Computed values

Compound  Symmetry  Functional  net magnetization [μB per atom]
AcCeLi₂Se₄  P2/m  r2SCAN+rVV10  0.1
CsSrPuCl6  P-31c  r2SCAN+rVV10  0.6
Sn₂MgCa₂  P4/mbm  r²SCAN  0.1
CoSr₂B₁₀  Pbam  r²SCAN  0.0
Ba₈P₅Se  I4̄  r2SCAN+rVV10  0.1
Cu2CoCl4  I-42m  r2SCAN+U  0.0
Al₄AuFe₃  P4/mmm  r²SCAN  0.2
Np₂LiI₈  P1̄  r2SCAN+rVV10  0.6
NH₄Co(HCO₂)Cl₂  C2/c  r2SCAN+U+rVV10  0.0
Ta₂CaF₁₁  Ibam  r²SCAN  0.1
SnCrLiCl₆  P3̄1c  r2SCAN+U  0.0
caesium manganese chloride  R3̄m  r2SCAN+U+rVV10  0.0